Calculated properties

Formula  Symmetry  System  Method  Electron work function [eV]
orthorhombic Al<sub>5</sub>Cu(110)  Pmmm, no. 47  t<sub>film</sub> = 4.5 Å  DFT (LDA)  4.4
cubic CSc<sub>6</sub>Si<sub>2</sub>(111)  Fm-3m, no. 225  t<sub>film</sub> = 10.0 Å  DFT-HSE06  3.7
orthorhombic GaYZr<sub>2</sub>(010)  Cmcm, no. 63  t<sub>film</sub> = 10.3 Å  rMS-RPBEl  2.8
BiSbSnTe<sub>4</sub>  -  neutral tin on the antimony site in a sheet, supercell size: 28 atoms  DFT-PBEsol  5.0
rhombohedral Ag<sub>2</sub>AlCuSc<sub>4</sub>(11-20)  R-3m, no. 166  t<sub>film</sub> = 9.5 Å  DFT-HSE06  3.7
monoclinic CuNi<sub>3</sub>Sn<sub>3</sub>(010)  Cm, no. 8  t<sub>film</sub> = 10.1 Å  DFT-HSE06  4.5
CV<sub>3</sub>  -  (100)-oriented slab, ≈8 Å thick, V → W substitution at the outermost V sites  DFT-r2SCAN  4.8
orthorhombic GeNb<sub>5</sub>(010)  Cmmm, no. 65  t<sub>film</sub> = 20.3 Å  DFT-PBEsol  4.9